Simulation summary

B3LYP-D4/C-PCM predicts that the second activated complex formed when an aqueous OH⁻ ion cleaves the germanium–oxygen bond of the GeO$_2$ model compound Ge(OH)$_3$-OGe(OH)$_3$ (4 further explicit waters, etchant at 1 mol/L, associative path; at this point: Ge-O breaks) has a length of the Ge–O bond to the leaving group of 2.515 Å and an unsigned wavenumber of the imaginary mode of 93 cm⁻¹. B3LYP-D4/C-PCM predicts that the intermediate in the aqueous cleavage of the Ge-O bond of Ge(OH)3-OSiH3 (a cluster model of SiGe's oxide) by F⁻ (no further explicit waters, etchant at 1 mol/L, associative path; at this point: adduct) has a length of the Ge–O bond to the leaving group of 1.852 Å, a Ge–F bond distance (new bond) of 1.912 Å and an angle between the newly formed bond and the leaving-group bond of 179 degrees.